Simulation summary

Crystal & Symmetry & Case & Method & Remark & Result \\
\hline
rutile (TiO2) & - & Ta dopant on a Ti site, charge 0, spin 1/2, about C2v symmetry, nucleus: Ti with 6 O at 1.93 to 2.00 Å, 3.56 Å from the atom with the most spin, mean of 2 alike & HSE06 & hardly checked against measurements for such a metal; the defect's images may have set the spin's place; much of the isotropic part may be the PAW potential's error; the orbital term is left out, and may be large & A_iso(⁴⁷Ti) -2.53 MHz \\
HfO2 & Pca2_1 & Sc-Ti pair (Sc_Hf–Ti_Hf), charge 0, spin 1/2, about C1 symmetry, nucleus: Ti with 7 O at 1.98 to 2.28 Å, part of the defect, 2.03 Å from the atom with the most spin & PBEsol on HSE06 geometries & transition-metal guests' couplings missed their lab check; a lower, rearranged state exists; much of the isotropic part may be the PAW potential's error; the electron may be partly the host's own; the orbital term is left out, and may be large & A_iso(⁴⁷Ti) 2.50 MHz \\
AlN & - & Be-Ti pair (Be_Al–Ti_Al), charge +1, spin 1/2, about Cs symmetry, nucleus: Ti with 4 N at 1.91 Å, part of the defect, 5.0 Å from the atom with the most spin & PBEsol on HSE06 geometries & transition-metal guests' couplings missed their lab check & A_iso(⁴⁷Ti) -2.13 MHz; ⁴⁷Ti anisotropic hyperfine coupling b (A∥ = a + 2b) -0.18 MHz \\
tetragonal SrTiO3 & I4/mcm & Na-Sc pair (Na_Sr–Sc_Ti), charge -1, spin 1/2, about C1 symmetry, nucleus: Ti with 6 O at 1.86 to 2.07 Å, 2.05 Å from the atom with the most spin & r2SCAN on HSE06 geometries & this charge is never the stable one; some of the distortion may be the host's own; in a test radical the isotropic part was over 25% off the all-electron value & A_iso(⁴⁷Ti) 4.67 MHz; ⁴⁷Ti anisotropic hyperfine coupling b (A∥ = a + 2b) -0.18 MHz \\
monoclinic ZrO2 & P2_1/c & Ca-Ti pair (Ca_Zr–Ti_Zr), charge -1, spin 1/2, about C1 symmetry, nucleus: Ti with 6 O at 1.84 to 2.15 Å, part of the defect, 2.83 Å from the atom with the most spin & DD-PBE0 on HSE06 geometries & transition-metal guests' couplings missed their lab check; this charge is never the stable one & A_iso(⁴⁷Ti) 2.02 MHz; ⁴⁷Ti anisotropic hyperfine coupling b (A∥ = a + 2b) -0.13 MHz \\